Compound & Space group & Case & Method & Result & measured \\
\hline
TiBi2 & Pnma & - & PET-OMat-S (machine-learned potential) & G$_{VRH}$ 32.76 GPa; polycrystalline Young's modulus (Hill) 84.21 GPa; Poisson's ratio (Voigt–Reuss–Hill average) 0.285; longitudinal wave speed c$_L$ in a polycrystal 3.275 km s⁻¹; v$_t$ (polycrystal) 1.796 km s⁻¹; θ$_D$ from elastic constants 202.8 K & - \\
InGa$_4$AlN$_6$ & P3 & -1.5% uniaxial deformation along [0001] & HSE06 & onset of the high-absorption region (α ≥ 10/μm) 4.199 eV; spectral reflectance at 589 nm 15.24 %; real part of the complex refractive index at 589 nm 2.281; Im(ñ) at 589 nm 0.000; real part of the complex refractive index at 193 nm 2.756; Im(ñ) at 193 nm 0.783 & - \\
alpha-aluminium trifluoride & - & - & HSE06@PBE & computed direct gap E$_g$,dir 10.18 eV & band gap = 11.0 eV (approximate value) \\
KNaSe & P4/nmm & - & CAM-B3LYP & computed bandgap energy 5.70 eV & - \\
Te$_2$O$_3$F$_2$ & P-1 & +1.2% uniaxial deformation along [100] & HSE06+D3(BJ) & onset of the high-absorption region (α ≥ 10/μm) 4.968 eV; spectral reflectance at 589 nm 11.64 %; real part of the complex refractive index at 589 nm 2.036; Im(ñ) at 589 nm 0.000; real part of the complex refractive index at 193 nm 2.185; Im(ñ) at 193 nm 1.125 & - \\
MnV$_5$B$_8$ & C2 & - & PBEsol & DOS within ~0.4 eV of E$_F$ 0.473 states/eV per atom; spin polarization near the Fermi level 8.26 %; largest on-site spin moment 0.968 μB & - \\
Sr$_2$RuS$_4$ & I4/mmm & at 4 gigapascals & HSE06 & computed bandgap energy 0.00 eV & - \\
ordered Sc$_{0.25}$Al$_{0.5}$Ga$_{0.25}$N & Cmmm & - & revTPSS & volume 9.5 Å³ per atom & - \\
Mn3Fe3Co2Ni2 & P4mm & - & MEAM (force field) & lowest zone-center optical phonon frequency (negative if imaginary) 50.41 cm⁻¹ & - \\
LaYTa$_2$O$_8$ & P2 & - & RPA@r2SCAN & formation energy from the elements -3.48 eV per atom & - \\
WPt$_4$SSe$_9$ & P3m1 & - & r2SCAN+rVV10 & ρ$_{calc}$ 8.780 g/cm^3; mean nearest-neighbor separation 2.504 angstrom; a-axis length 3.650 angstrom; unit cell dimension c 27.98 angstrom; mean distance d$_{avg}$ of the 6 nearest atoms from the W site 2.542 angstrom & - \\
CoCuSn$_2$ & P-3m1 & - & PET-OMat-S (machine-learned potential) & formation energy from the elements -0.03 eV per atom & - \\